| Crystal | Symmetry | System | Functional | Remark | Result |
|---|---|---|---|---|---|
| interstitial H near the interface of ZrO2/SiO2 on Si(001) | - | 6.5 Å into the Si from interface 1, the upper (001) face of Si against SiO2, bonded to 2 Si at charge +1, bonded to 1 Si at charge -1 | DFT (r2SCAN) | one site in one model; its depth differs with its charge; the same calculation in HSE06 missed its lab check | transition level above valence band of Si (+1/-1) 0.56 eV |
| hydroxylated α-quartz SiO₂(0001) (9.7 geminal silanols/nm²) | - | etch step (*O)Si(OH)3 + H2O(g) + H2O(g) → *OH + H2O(g) + Si(OH)4(g) (H2O breaking the last Si-O back bond, with a second H2O as the proton's relay; once the site has reacted with 1 H2O), 1.44 nm² supercell | HSE06-D3(BJ)//r²SCAN+rVV10 | - | lowest unoccupied level of the slab (after the step, with any gaseous product gone, relative to vacuum) -1.73 eV |
| a free-standing (101) film of 5 cation layers cut from tetragonal (P42/nmc) Hf0.5Zr0.5O2 | - | indexed on a 3.6 × 3.6 × 5.2 Å cell, Hf and Zr in alternate planes, with 1 NH3 taken up on each face per 45 Å² cell | r²SCAN+rVV10 | not checked against measurements; it may have no barrier to the lower form; sensitive to the arrangement of H; only metastable | mean bond length of NH3 bound to 1 cation (at the face with the higher vacuum level) 2.31 Å; mean Bader charge of NH3 bound to 1 cation (at the face with the higher vacuum level) 0.08 e; mean bond length of O bound to 2 cations (at the face with the higher vacuum level) 2.05 Å; mean Bader charge of O bound to 2 cations (at the face with the higher vacuum level) -1.31 e; mean bond length of O bound to 3 cations (at the face with the higher vacuum level) 2.16 Å; mean Bader charge of O bound to 3 cations (at the face with the higher vacuum level) -1.34 e |
| orthorhombic K₆ZnBi₅ | Pmmn, #59 | r2SCAN cell and atomic positions, with b > c > a | r²SCAN + SOC + Boltzmann transport with a constant mean free path | the same calculation in r2SCAN missed its lab check; without dispersion, so weakly bound layers or chains may lie too far apart; its Fermi surface is small, so slight doping could change this greatly; the mean Hall coefficient's sign depends on the scattering that is assumed; so anisotropic that a polycrystal's value can lie far from the mean; numerically unsure, as it hardly conducts in one direction | apparent carrier density from the size of the mean Hall coefficient at 295 K 0.0105 ×10²² cm⁻³ |
| gaseous AlMe(NMe2)2⁺ | - | doublet, cation of: bis(dimethylamido)(methyl)aluminium | ωB97X-D3(BJ) | - | Hirshfeld charge on the Al atom 0.65 e; Hirshfeld charge on the methyl ligand -0.09 e; least positive Hirshfeld charge on one dimethylamido ligand -0.04 e; most positive Hirshfeld charge on one dimethylamido ligand 0.48 e; Hirshfeld spin population on the Al atom 0.03; Hirshfeld spin population on the methyl ligand 0.01 |
| reaction [TiO(SO₄)(H₂O)₄] + HSO₄⁻ + H⁺ ⇌ [Ti(SO₄)₂(H₂O)₄] + H₂O in aqueous solution | - | ligand, in any protonation state: sulfate | LC-ωPBE-D3(BJ)/SMD//B3LYP-D4 with no outer waters and a literature proton hydration energy | not checked against measurements, and ωB97M-V/SMD's mean absolute error on binding constants is 8.1 log units | log10 of the equilibrium constant at 25 °C -6.6 |
| GaN:Yb (16.7 cat%), layered hexagonal structure with the layers fixed flat | - | stress-free, Ga₄₀Yb₈N₄₈ SQS supercell, one configuration | HSE06 on r²SCAN+rVV10 geometries | not checked against measurements | energy relative to the wurtzite phase 358.6 meV per formula unit |
| aqueous-phase scission of the boron–oxygen bond in B(OH)₂-OB(OH)₂ (a molecular model for B₂O₃) by the OH⁻ ion | - | explicit solvation by 3 further H2O, 1 mol dm⁻³ etchant, by an associative mechanism | ωB97M-V/C-PCM//B3LYP-D4 | this method missed its lab check | Gibbs energy of the reactant complex relative to the separated reactants (25 °C) -20.9 kJ/mol; Gibbs energy of the first transition state relative to the separated reactants (B-O forms and H transfer, 25 °C) 23.7 kJ/mol; Gibbs energy of the intermediate relative to the separated reactants (adduct, 25 °C) -27.9 kJ/mol; Gibbs energy of the second transition state relative to the separated reactants (B-O breaks, 25 °C) 19.3 kJ/mol; Gibbs energy of the product complex relative to the separated reactants (25 °C) -26.1 kJ/mol |
| benzene adsorbed on Si(100)-(2×1), with one H on each dimer atom | - | coverage 0.85 per nm², intact | r²SCAN+rVV10 | not checked against measurements | adsorption energy (negative if bound) -0.27 eV |
| O-deficient site (V_O) with 2 H added, close to the monoclinic HfO₂(001)/a-SiO₂ interface | - | 1.5 Å inside the m-HfO₂ layer, measured from interface 1 | hybrid DFT (HSE06) | one site in one model; not checked against measurements | binding energy (positive if bound) relative to 2 separate atoms of interstitial H 4.7 Å into the monoclinic HfO2 (Fermi level at mid-gap of monoclinic HfO2) 1.97 eV; binding energy (positive if bound) relative to 2 separate atoms of interstitial H 4.7 Å into the monoclinic HfO2 (Fermi level at the CBM of monoclinic HfO2) 1.40 eV |
| CHCHCH/Cu(111) | - | - | r²SCAN+rVV10//rev-vdW-DF2 | the same calculation in rev-vdW-DF2 missed its lab check | formation energy (against CH4(g) and H2(g)) 4.55 eV |
| GaN | P63mc | ordered alloy with Cd on 1 of 8 Ga sites, wurtzite structure, neutral Ga7CdN8 cell of symmetry P3m1, in shear on (10-10) along [-12-10], other stresses relaxed | DFT (r2SCAN) | run without spin, though a magnetic state lies lower at the highest stress | volume change (at 1.4% shear strain) 0.0 %; volume change (at 3.5% shear strain) 0.0 %; volume change (at 7% shear strain) -0.1 %; volume change (at 10.5% shear strain) -0.3 %; volume change (at 14% shear strain) -0.5 %; volume change (at 17.5% shear strain) -0.9 % |